Simulation summary

amorphous form of InGaZnO4, O atom (bonded to 2 In and 2 Zn; 3.57 Å from the defect) at an O vacancy holding one H (charge +1; as H on metal; the missing O was bonded to 3 In and 1 Zn; nearest metals Zn at 1.8 Å, In at 2.1 Å, In at 2.4 Å, In at 2.5 Å and Ga at 3.6 Å) by r²SCAN (remark: such values missed their lab check; a learned potential made the glass) -> quadrupole coupling C_Q of ¹⁷O 3.26 MHz, field-gradient asymmetry η 0.79